zinc-blende GaAs (space group F-43m, #216), H–O defect pair (H<sub>i</sub>–O<sub>As</sub>), charge +1, spin 1/2, about Cs symmetry, nucleus: As with 4 Ga at 2.43 to 2.45 Å, 2.43 Å from the atom with the most spin, mean of 2 alike by r2SCAN on HSE06 geometries (remark: this charge is never the stable one; the isotropic part lacks core polarization; in a test radical the isotropic part was over 25% off the all-electron value) → isotropic ⁷⁵As hyperfine coupling a 50.2 MHz, axial ⁷⁵As hyperfine coupling b (A∥ = a + 2b) 17.3 MHz